DFT results

ALD surface step IrF* + H* → Ir* + HF* on the Al/Ir-terminated IrAl(110) slab | optB88-vdW//rev-vdW-DF2 (remark: this method puts whole depositions too far uphill) | reaction energy (each species adsorbed separately) 1.14 eV
non-crystalline Ta$_{2}$O$_{5}$ with 4.7 surface OH groups per square nanometer, reaction MoCl5 → MoCl4* + Cl* at a full inhibitor layer of aniline (bound by aniline + OH* → C6H6N* + H2O; 3.9 per nm²), cell footprint 1.27 nm² | HSE06-D3(BJ)//r2SCAN+rVV10 (remark: not checked against measurements; one patch of a glass that a learned potential made; other bonds change too; the slab has a lower form) | reaction energy (from the separated reactants to the adsorbed products) 0.12 eV
the reaction CH2C(C)CHO* → CH2C(C)CO* + H* on Ru(10-15) | optB88-vdW//rev-vdW-DF2 (remark: not checked against measurements) | reaction energy (each species adsorbed separately) -0.05 eV
H atom transfer from adsorbed SiH$_{2}$Cl to the Si-terminated NbSi$_{2}$(10-12) surface, leaving SiHCl* | rev-vdW-DF2 (remark: not checked against measurements) | reaction energy (each species adsorbed separately) -0.38 eV
non-crystalline SiO$_{2}$ with 4.1 surface OH groups per square nanometer, reaction O-H* + RuO4 → O-RuO3(OH)* at a full inhibitor layer of butanoic acid (bound by nPrCOOH + OH* → C4H7O2* + H2O; 3.4 per nm²), less one molecule per cell,, cell footprint 1.45 nm² | HSE06-D3(BJ)//r2SCAN+rVV10 (remark: not checked against measurements; its electronic state is in doubt; one patch of a glass that a learned potential made; the slab has a lower form) | reaction energy (from the separated reactants to the adsorbed products) 0.74 eV
Si$_{40}$O$_{40}$N$_{18}$C$_{10}$H$_{14}$ model of amorphous SiOCN with 11 at.% hydrogen, reaction Si-C + H2 → Si-H + H-C of one molecule with one Si-C bond, 3-bond average, typical sites | PBE0-D3(BJ) on r2SCAN+rVV10 geometries (remark: the same calculation in r2SCAN+rVV10 missed its lab check on reaction energies; the glass is a bond-switching model) | reaction energy (from the free gas and the empty glass, negative if favourable) 1.10 eV
surface reaction CHNH_ads → CH_ads + NH_ads at the Si/Ti-terminated (0001) surface of Ti$_{5}$Si$_{3}$ | rev-vdW-DF2 (remark: not checked against measurements; the program warned about an electronic state) | reaction energy (each species adsorbed separately) -1.12 eV
decomposition of adsorbed CCHCHCCCO to adsorbed CCHCHCC and adsorbed CO on the Rh(211) surface | rev-vdW-DF2 (remark: not checked against measurements) | reaction energy (each species adsorbed separately) -1.16 eV
F-terminated Si(100)-(2×1), one F per dimer atom, etch step (*Ge)2(*SiF)SiF → the surface without it + SiF2(g) (SiF2 leaving, with its neighbour's F; Ge in place of two of the site's Si neighbours), simulation cell with a 1.18 nm² cross-section parallel to the surface | rev-vdW-DF2//r2SCAN+rVV10 (remark: r2SCAN+rVV10 missed its lab check on desorption; for the first to leave a perfect terrace) | reaction energy (to the separated products) 3.70 eV
bare TiN(100), reaction RuO4 → RuO3* + O* at a full inhibitor layer of isopropanol (bound by iPrOH → C3H7O* + ½ H2; 5.0 per nm²), 1.78 nm² cell | r2SCAN+rVV10 (remark: not checked against measurements; other bonds change too) | reaction energy (from the separated reactants to the adsorbed products) -4.39 eV
reaction SiClN(CH$_{3}$)$_{2}$* → N(CH$_{3}$)$_{2}$* + SiCl* on Ru/Si-terminated CsCl-type RuSi(110) | optB88-vdW//rev-vdW-DF2 (remark: not checked against measurements) | reaction energy (each species adsorbed separately) 0.96 eV
reaction Mo(N(CH3)2)2* + H* → Mo(N(CH3)2)* + HN(CH3)2* on Si-terminated Mo3Si(110) | optB88-vdW//rev-vdW-DF2 (remark: this method puts whole depositions too far uphill) | reaction energy (each species adsorbed separately) 0.06 eV